First-principles data

| Formula | Space group | System | Functional | Remark | Result | expt. |
|---|---|---|---|---|---|---|
| MgMn4S3Se2 | R3m | in the MgCd4S3Se2 lattice | PBEsol | - | B0 37 GPa | - |
| HgZn4S2Te3 | Cm | under biaxial strain of -1.5% in the (001) plane | Stillinger-Weber (force field) | - | strain energy per atom 4.050 meV per atom; average in-plane normal stress (+ tensile, − compressive) -1.724 GPa | - |
| Al3SbO7 | R3m | - | MACE-MPA-0 (machine-learned potential) | - | cell volume per atom 11.7 Å^3/atom | - |
| In6TeSe2S3 | P3m1 | -2% [11-20] uniaxial strain | r2SCAN+D3(BJ) | - | cell volume per atom 28.6 Å^3/atom | - |
| Rh2CoNiAl4 | P4mm | - | r²SCAN | - | net magnetization 0.11 Bohr magnetons per atom | - |
| HfSnTe4 | P-3m1 | under 2 GPa pressure | rev-vdW-DF2 | - | electronic DOS in a window of about ±0.4 eV centered on the Fermi energy 0.432 states/eV per atom | - |
| NiN4H6O4 | C2/m | under 6 GPa pressure | rev-vdW-DF2 | doubtful | harmonic mean of the directional hole effective masses 7.219 m0 | - |
| MnAlSi | Pnma | - | HSEsol | - | calculated band-gap energy 1.94 eV | - |
| LuAgCuAl | F-43m | - | PET-OMat-S (machine-learned potential) | - | minimum optical phonon frequency ω_min at the Γ point (imaginary modes negative) 97.70 1/cm | - |
| NiPd3InBi | P3m1 | in the NiCu3InBi lattice | r²SCAN | - | mean distance to the closest neighbouring atom 2.602 Å; mean distance between the palladium site and the 10 closest atoms 2.820 Å | - |
| Cs3RbF4 | Im-3m | - | PBEsol | - | minimum optical phonon frequency ω_min at the Γ point (imaginary modes negative) -42.02 1/cm; ε∞ (isotropic average) 2.648; n∞ (orientational average) 1.627; linear birefringence (e-ray index minus o-ray index) 0.000 | - |
| MnAl2Ge | Cmcm | - | optB86b-vdW | doubtful: it includes the strain energy of another functional's geometry | enthalpy of formation -0.16 eV per atom | - |
| Y2HfO5 | Cmcm | under biaxial strain of +2.4% in the (001) plane | PBEsol | - | harmonic mean of the directional hole effective masses 1.724 m0; strain energy per atom 15.77 meV per atom; average in-plane normal stress (+ tensile, − compressive) 6.907 GPa | - |
| Rb2K2ZnBi2 | R-3m | in the Cs2K2ZnBi2 lattice | PET-OMat-S (machine-learned potential) | - | C44 3.22 GPa; Poisson's ratio (Voigt–Reuss–Hill average) 0.247; polycrystalline P-wave velocity 2.079 km/s; transverse wave speed cT in a polycrystalline solid 1.205 km/s; Debye temperature ΘD from the average sound velocity 107.1 K | - |
| CaF2 | Fm-3m | +1% [111] uniaxial strain | HSE06+BSE | - | electron–hole binding energy of the lowest direct excitonic state 1.332 eV; optical gap (lowest bright exciton) 8.240 eV; n at 589 nm including e–h interaction 1.570 | unstrained CaF2 (Fm-3m): exciton binding energy 1 eV (single crystal, from exciton peak to conduction band bottom, spectra accuracy about 0.6 eV, X-ray emission/quantum yield spectra); unstrained CaF2 (fluorite, Fm-3m): refractive index 1.44 (mean visible light, rounded) |
| W3Co2Al3 | P-62m | in the Ti3Co2Al3 lattice | HSE06 | - | calculated band-gap energy 0.00 eV | - |
| Sc2MnIr2NiAl2 | P-4m2 | - | PET-OMat-S (machine-learned potential) | without LO-TO splitting | maximum zone-center phonon frequency (no LO-TO splitting) 314 1/cm | - |
| HfSi6C3Ge4 | Cm | - | SevenNet-0 (machine-learned potential) | without LO-TO splitting | maximum zone-center phonon frequency (no LO-TO splitting) 706 1/cm | - |
| C17H22O5S | P1 | under 6 GPa pressure | r2SCAN+D3(BJ) | doubtful: the cell isn't fully relaxed | electron effective mass 8.71 m0 | - |
| Ti3RuCoCu | I4/mmm | - | r²SCAN | - | net magnetization 0.08 Bohr magnetons per atom | - |
| Cu2GeAs2 | I-42d | - | PET-OMat-S (machine-learned potential) | - | enthalpy of formation 0.14 eV per atom | - |
| Ag12CuIn3 | P4/mmm | - | SevenNet-l3i5 (machine-learned potential) | - | cell volume per atom 18.5 Å^3/atom | - |
| TiCr2VC2 | P63/mmc | in the TiCr2AlC2 lattice | r²SCAN | doubtful | net magnetization 0.11 Bohr magnetons per atom | - |
| Cu2CdGeTe4 | I-4 | under biaxial strain of -4.5% in the (001) plane | r²SCAN | - | lattice parameter a 5.849 Å; c 12.91 Å; ρ_calc 6.183 g/cm3; mean distance to the closest neighbouring atom 2.587 Å; minimum first-shell coordination distance d_min of Te 2.548 Å; d_max from Te to its first coordination shell 2.781 Å | unstrained Cu2CdGeTe4 (tetragonal, I-42m): density 6.05 g/cm³ |